Calculated properties

With r²SCAN, we obtain for Ca3(BO3)2 (R-3c) a κ_lat along the a axis at 300 K from the phonon Boltzmann equation in r2SCAN of 2.12 W/(m K), a κ_ph(300 K) parallel to b from the Peierls–Boltzmann equation at the r²SCAN level of 2.12 W/(m K), a κ_L along c at 300 K (r2SCAN-BTE) of 1.98 W/(m K), a Λ at κ_cum/κ_L = 0.5 (r2SCAN phonon BTE, 300 K) of 1.7 nm, an average lattice thermal conductivity κ_L at 300 K without isotope scattering (Boltzmann transport equation, r2SCAN) of 2.22 W/(m K) and a 4-phonon to total scattering rate ratio for heat-carrying modes (phonon BTE, r2SCAN, 300 K) of 21.0 %.
With r²SCAN, we obtain for ordered CaTe0.25S0.75 (Pm-3m) a κ_lat along the a axis at 300 K from the phonon Boltzmann equation in r2SCAN of 5.61 W/(m K), a κ_ph(300 K) parallel to b from the Peierls–Boltzmann equation at the r²SCAN level of 5.61 W/(m K), a κ_L along c at 300 K (r2SCAN-BTE) of 5.61 W/(m K), a Λ at κ_cum/κ_L = 0.5 (r2SCAN phonon BTE, 300 K) of 26.4 nm, an average lattice thermal conductivity κ_L at 300 K without isotope scattering (Boltzmann transport equation, r2SCAN) of 5.73 W/(m K) and a 4-phonon to total scattering rate ratio for heat-carrying modes (phonon BTE, r2SCAN, 300 K) of 14.3 %.
Calculations on CuGa2AsTe2 (I-4m2) with r2SCAN+rVV10 yield a κ_lat along the a axis at 300 K from the phonon Boltzmann equation in r2SCAN of 16.02 W/(m K), a κ_ph(300 K) parallel to b from the Peierls–Boltzmann equation at the r²SCAN level of 16.02 W/(m K), a κ_L along c at 300 K (r2SCAN-BTE) of 9.88 W/(m K), a Λ at κ_cum/κ_L = 0.5 (r2SCAN phonon BTE, 300 K) of 113.3 nm, an average lattice thermal conductivity κ_L at 300 K without isotope scattering (Boltzmann transport equation, r2SCAN) of 14.38 W/(m K) and a 4-phonon to total scattering rate ratio for heat-carrying modes (phonon BTE, r2SCAN, 300 K) of 14.0 %.
With r²SCAN, we obtain for LiNb2O5 (Cmcm) (remark: without scattering by electrons) a κ_lat along the a axis at 300 K from the phonon Boltzmann equation in r2SCAN of 8.86 W/(m K), a κ_ph(300 K) parallel to b from the Peierls–Boltzmann equation at the r²SCAN level of 5.78 W/(m K), a κ_L along c at 300 K (r2SCAN-BTE) of 6.07 W/(m K), an average lattice thermal conductivity κ_L at 300 K without isotope scattering (Boltzmann transport equation, r2SCAN) of 6.91 W/(m K) and a maximum directional lattice thermal conductivity at 300 K from the Boltzmann transport equation with r2SCAN of 8.86 W/(m K).
Calculations on ordered MgSiSb1.5P0.5 (C2) with r²SCAN yield a κ_lat along the a axis at 300 K from the phonon Boltzmann equation in r2SCAN of 10.82 W/(m K), a κ_ph(300 K) parallel to b from the Peierls–Boltzmann equation at the r²SCAN level of 10.30 W/(m K), a κ_L along c at 300 K (r2SCAN-BTE) of 10.65 W/(m K), a Λ at κ_cum/κ_L = 0.5 (r2SCAN phonon BTE, 300 K) of 212.6 nm, an average lattice thermal conductivity κ_L at 300 K without isotope scattering (Boltzmann transport equation, r2SCAN) of 10.80 W/(m K) and a 4-phonon to total scattering rate ratio for heat-carrying modes (phonon BTE, r2SCAN, 300 K) of 10.6 %.
With r2SCAN+rVV10, we obtain for Er2CTe (P63/mmc) (remark: without scattering by electrons; metallic, and in good metals electrons carry most of the heat; the lattice part leaves out scattering by electrons, so may be too high) a κ_lat along the a axis at 300 K from the phonon Boltzmann equation in r2SCAN of 8.28 W/(m K), a κ_ph(300 K) parallel to b from the Peierls–Boltzmann equation at the r²SCAN level of 8.28 W/(m K), a κ_L along c at 300 K (r2SCAN-BTE) of 7.79 W/(m K), an average lattice thermal conductivity κ_L at 300 K without isotope scattering (Boltzmann transport equation, r2SCAN) of 8.62 W/(m K) and a maximum directional lattice thermal conductivity at 300 K from the Boltzmann transport equation with r2SCAN of 8.28 W/(m K).
Calculations on AgGaTe2 (I-42d) with r2SCAN+rVV10 yield a κ_lat along the a axis at 300 K from the phonon Boltzmann equation in r2SCAN of 1.59 W/(m K), a κ_ph(300 K) parallel to b from the Peierls–Boltzmann equation at the r²SCAN level of 1.59 W/(m K), a κ_L along c at 300 K (r2SCAN-BTE) of 1.53 W/(m K), a Λ at κ_cum/κ_L = 0.5 (r2SCAN phonon BTE, 300 K) of 42.9 nm, an average lattice thermal conductivity κ_L at 300 K without isotope scattering (Boltzmann transport equation, r2SCAN) of 1.58 W/(m K) and a 4-phonon to total scattering rate ratio for heat-carrying modes (phonon BTE, r2SCAN, 300 K) of 27.0 %. In experiments on it, the thermal conductivity is 1 W/(m K) (chalcopyrite, 300 K).
With r²SCAN, we obtain for YMoN2 (Pnma) (remark: without scattering by electrons; metallic, and in good metals electrons carry most of the heat; the lattice part leaves out scattering by electrons, so may be too high) a κ_lat along the a axis at 300 K from the phonon Boltzmann equation in r2SCAN of 21.25 W/(m K), a κ_ph(300 K) parallel to b from the Peierls–Boltzmann equation at the r²SCAN level of 32.92 W/(m K), a κ_L along c at 300 K (r2SCAN-BTE) of 18.64 W/(m K), an average lattice thermal conductivity κ_L at 300 K without isotope scattering (Boltzmann transport equation, r2SCAN) of 25.69 W/(m K) and a maximum directional lattice thermal conductivity at 300 K from the Boltzmann transport equation with r2SCAN of 32.92 W/(m K).
With r²SCAN, we obtain for Na3Si3N5 (P-1) a κ_lat along the a axis at 300 K from the phonon Boltzmann equation in r2SCAN of 8.02 W/(m K), a κ_ph(300 K) parallel to b from the Peierls–Boltzmann equation at the r²SCAN level of 6.57 W/(m K), a κ_L along c at 300 K (r2SCAN-BTE) of 8.31 W/(m K), a Λ at κ_cum/κ_L = 0.5 (r2SCAN phonon BTE, 300 K) of 68.2 nm, an average lattice thermal conductivity κ_L at 300 K without isotope scattering (Boltzmann transport equation, r2SCAN) of 7.42 W/(m K) and a 4-phonon to total scattering rate ratio for heat-carrying modes (phonon BTE, r2SCAN, 300 K) of 8.8 %.
Calculations on Zn2TeS (R3m) with r2SCAN+rVV10 yield a κ_lat along the a axis at 300 K from the phonon Boltzmann equation in r2SCAN of 10.84 W/(m K), a κ_ph(300 K) parallel to b from the Peierls–Boltzmann equation at the r²SCAN level of 10.84 W/(m K), a κ_L along c at 300 K (r2SCAN-BTE) of 9.54 W/(m K), a Λ at κ_cum/κ_L = 0.5 (r2SCAN phonon BTE, 300 K) of 100.6 nm, an average lattice thermal conductivity κ_L at 300 K without isotope scattering (Boltzmann transport equation, r2SCAN) of 10.85 W/(m K) and a 4-phonon to total scattering rate ratio for heat-carrying modes (phonon BTE, r2SCAN, 300 K) of 15.8 %.
Calculations on BeCdSn2As4 (I-4) with r²SCAN yield a κ_lat along the a axis at 300 K from the phonon Boltzmann equation in r2SCAN of 12.91 W/(m K), a κ_ph(300 K) parallel to b from the Peierls–Boltzmann equation at the r²SCAN level of 12.91 W/(m K), a κ_L along c at 300 K (r2SCAN-BTE) of 11.03 W/(m K), a Λ at κ_cum/κ_L = 0.5 (r2SCAN phonon BTE, 300 K) of 193.1 nm, an average lattice thermal conductivity κ_L at 300 K without isotope scattering (Boltzmann transport equation, r2SCAN) of 12.77 W/(m K) and a 4-phonon to total scattering rate ratio for heat-carrying modes (phonon BTE, r2SCAN, 300 K) of 13.2 %.
With r²SCAN, we obtain for Lu2CdO4 (Fd-3m) a κ_lat along the a axis at 300 K from the phonon Boltzmann equation in r2SCAN of 12.14 W/(m K), a κ_ph(300 K) parallel to b from the Peierls–Boltzmann equation at the r²SCAN level of 12.14 W/(m K), a κ_L along c at 300 K (r2SCAN-BTE) of 12.14 W/(m K), a Λ at κ_cum/κ_L = 0.5 (r2SCAN phonon BTE, 300 K) of 138.3 nm, an average lattice thermal conductivity κ_L at 300 K without isotope scattering (Boltzmann transport equation, r2SCAN) of 12.21 W/(m K) and a 4-phonon to total scattering rate ratio for heat-carrying modes (phonon BTE, r2SCAN, 300 K) of 5.0 %.
Calculations on LuOBr (P4/nmm) with r2SCAN+rVV10 yield a κ_lat along the a axis at 300 K from the phonon Boltzmann equation in r2SCAN of 7.78 W/(m K), a κ_ph(300 K) parallel to b from the Peierls–Boltzmann equation at the r²SCAN level of 7.78 W/(m K), a κ_L along c at 300 K (r2SCAN-BTE) of 0.74 W/(m K), a Λ at κ_cum/κ_L = 0.5 (r2SCAN phonon BTE, 300 K) of 8.6 nm, an average lattice thermal conductivity κ_L at 300 K without isotope scattering (Boltzmann transport equation, r2SCAN) of 5.46 W/(m K) and a r2SCAN+rVV10 four-phonon scattering fraction for heat-carrying modes at 300 K of 13.5 %.
With r²SCAN, we obtain for orthorhombic ZnSiN2 (Pna21) a κ_lat along the a axis at 300 K from the phonon Boltzmann equation in r2SCAN of 50.96 W/(m K), a κ_ph(300 K) parallel to b from the Peierls–Boltzmann equation at the r²SCAN level of 52.54 W/(m K), a κ_L along c at 300 K (r2SCAN-BTE) of 60.29 W/(m K), a Λ at κ_cum/κ_L = 0.5 (r2SCAN phonon BTE, 300 K) of 702.9 nm, an average lattice thermal conductivity κ_L at 300 K without isotope scattering (Boltzmann transport equation, r2SCAN) of 56.44 W/(m K) and a 4-phonon to total scattering rate ratio for heat-carrying modes (phonon BTE, r2SCAN, 300 K) of 3.3 %.
Calculations on FeB2 (Pnma) with r²SCAN yield a κ_lat along the a axis at 300 K from the phonon Boltzmann equation in r2SCAN of 50.58 W/(m K), a κ_ph(300 K) parallel to b from the Peierls–Boltzmann equation at the r²SCAN level of 57.00 W/(m K), a κ_L along c at 300 K (r2SCAN-BTE) of 51.62 W/(m K), a Λ at κ_cum/κ_L = 0.5 (r2SCAN phonon BTE, 300 K) of 79.5 nm, an average lattice thermal conductivity κ_L at 300 K without isotope scattering (Boltzmann transport equation, r2SCAN) of 55.85 W/(m K) and a 4-phonon to total scattering rate ratio for heat-carrying modes (phonon BTE, r2SCAN, 300 K) of 2.3 %.
Calculations on β-HgCrO4 with r²SCAN yield a κ_lat along the a axis at 300 K from the phonon Boltzmann equation in r2SCAN of 2.05 W/(m K), a κ_ph(300 K) parallel to b from the Peierls–Boltzmann equation at the r²SCAN level of 1.12 W/(m K), a κ_L along c at 300 K (r2SCAN-BTE) of 1.28 W/(m K), a Λ at κ_cum/κ_L = 0.5 (r2SCAN phonon BTE, 300 K) of 4.0 nm, an average lattice thermal conductivity κ_L at 300 K without isotope scattering (Boltzmann transport equation, r2SCAN) of 1.48 W/(m K) and a 4-phonon to total scattering rate ratio for heat-carrying modes (phonon BTE, r2SCAN, 300 K) of 26.1 %.
Calculations on In5PbSb3Te (P1) with r2SCAN+rVV10 (remark: without scattering by electrons; metallic, and in good metals electrons carry most of the heat; the lattice part leaves out scattering by electrons, so may be too high) yield a κ_lat along the a axis at 300 K from the phonon Boltzmann equation in r2SCAN of 3.01 W/(m K), a κ_ph(300 K) parallel to b from the Peierls–Boltzmann equation at the r²SCAN level of 2.95 W/(m K), a κ_L along c at 300 K (r2SCAN-BTE) of 3.03 W/(m K), an average lattice thermal conductivity κ_L at 300 K without isotope scattering (Boltzmann transport equation, r2SCAN) of 3.02 W/(m K) and a maximum directional lattice thermal conductivity at 300 K from the Boltzmann transport equation with r2SCAN of 3.10 W/(m K).
Calculations on ordered Mg0.25Cd0.75S (P-43m) with r²SCAN yield a κ_lat along the a axis at 300 K from the phonon Boltzmann equation in r2SCAN of 8.84 W/(m K), a κ_ph(300 K) parallel to b from the Peierls–Boltzmann equation at the r²SCAN level of 8.84 W/(m K), a κ_L along c at 300 K (r2SCAN-BTE) of 8.84 W/(m K), a Λ at κ_cum/κ_L = 0.5 (r2SCAN phonon BTE, 300 K) of 164.4 nm, an average lattice thermal conductivity κ_L at 300 K without isotope scattering (Boltzmann transport equation, r2SCAN) of 9.15 W/(m K) and a 4-phonon to total scattering rate ratio for heat-carrying modes (phonon BTE, r2SCAN, 300 K) of 24.5 %.
Calculations on ordered Ga0.5Al1.5O3 (P-1) with r²SCAN yield a κ_lat along the a axis at 300 K from the phonon Boltzmann equation in r2SCAN of 21.73 W/(m K), a κ_ph(300 K) parallel to b from the Peierls–Boltzmann equation at the r²SCAN level of 25.22 W/(m K), a κ_L along c at 300 K (r2SCAN-BTE) of 19.29 W/(m K), a Λ at κ_cum/κ_L = 0.5 (r2SCAN phonon BTE, 300 K) of 98.2 nm, an average lattice thermal conductivity κ_L at 300 K without isotope scattering (Boltzmann transport equation, r2SCAN) of 22.33 W/(m K) and a 4-phonon to total scattering rate ratio for heat-carrying modes (phonon BTE, r2SCAN, 300 K) of 2.7 %.
Calculations on HfGeO4 (I41/a) with r²SCAN yield a κ_lat along the a axis at 300 K from the phonon Boltzmann equation in r2SCAN of 13.83 W/(m K), a κ_ph(300 K) parallel to b from the Peierls–Boltzmann equation at the r²SCAN level of 13.83 W/(m K), a κ_L along c at 300 K (r2SCAN-BTE) of 9.72 W/(m K), a Λ at κ_cum/κ_L = 0.5 (r2SCAN phonon BTE, 300 K) of 57.0 nm, an average lattice thermal conductivity κ_L at 300 K without isotope scattering (Boltzmann transport equation, r2SCAN) of 12.58 W/(m K) and a 4-phonon to total scattering rate ratio for heat-carrying modes (phonon BTE, r2SCAN, 300 K) of 2.0 %.
Calculations on Dy3GaTe2 (Immm) with r²SCAN (remark: without scattering by electrons; metallic, and in good metals electrons carry most of the heat; the lattice part leaves out scattering by electrons, so may be too high) yield a κ_lat along the a axis at 300 K from the phonon Boltzmann equation in r2SCAN of 10.44 W/(m K), a κ_ph(300 K) parallel to b from the Peierls–Boltzmann equation at the r²SCAN level of 11.31 W/(m K), a κ_L along c at 300 K (r2SCAN-BTE) of 9.01 W/(m K), an average lattice thermal conductivity κ_L at 300 K without isotope scattering (Boltzmann transport equation, r2SCAN) of 10.42 W/(m K) and a maximum directional lattice thermal conductivity at 300 K from the Boltzmann transport equation with r2SCAN of 11.31 W/(m K).
Calculations on TbSbO4 (P-1) with r²SCAN yield a κ_lat along the a axis at 300 K from the phonon Boltzmann equation in r2SCAN of 6.03 W/(m K), a κ_ph(300 K) parallel to b from the Peierls–Boltzmann equation at the r²SCAN level of 5.94 W/(m K), a κ_L along c at 300 K (r2SCAN-BTE) of 4.00 W/(m K), a Λ at κ_cum/κ_L = 0.5 (r2SCAN phonon BTE, 300 K) of 50.4 nm, an average lattice thermal conductivity κ_L at 300 K without isotope scattering (Boltzmann transport equation, r2SCAN) of 5.38 W/(m K) and a 4-phonon to total scattering rate ratio for heat-carrying modes (phonon BTE, r2SCAN, 300 K) of 6.3 %.
Calculations on Ag3Ga3SiSe8 (P-4) with r²SCAN yield a κ_lat along the a axis at 300 K from the phonon Boltzmann equation in r2SCAN of 0.87 W/(m K), a κ_ph(300 K) parallel to b from the Peierls–Boltzmann equation at the r²SCAN level of 0.87 W/(m K), a κ_L along c at 300 K (r2SCAN-BTE) of 0.72 W/(m K), a Λ at κ_cum/κ_L = 0.5 (r2SCAN phonon BTE, 300 K) of 37.3 nm, an average lattice thermal conductivity κ_L at 300 K without isotope scattering (Boltzmann transport equation, r2SCAN) of 0.82 W/(m K) and a 4-phonon to total scattering rate ratio for heat-carrying modes (phonon BTE, r2SCAN, 300 K) of 24.3 %.
Calculations on ordered MgSe0.5S0.5 (P-4m2) with r²SCAN yield a κ_lat along the a axis at 300 K from the phonon Boltzmann equation in r2SCAN of 22.04 W/(m K), a κ_ph(300 K) parallel to b from the Peierls–Boltzmann equation at the r²SCAN level of 22.04 W/(m K), a κ_L along c at 300 K (r2SCAN-BTE) of 17.10 W/(m K), a Λ at κ_cum/κ_L = 0.5 (r2SCAN phonon BTE, 300 K) of 99.4 nm, an average lattice thermal conductivity κ_L at 300 K without isotope scattering (Boltzmann transport equation, r2SCAN) of 21.83 W/(m K) and a 4-phonon to total scattering rate ratio for heat-carrying modes (phonon BTE, r2SCAN, 300 K) of 10.4 %.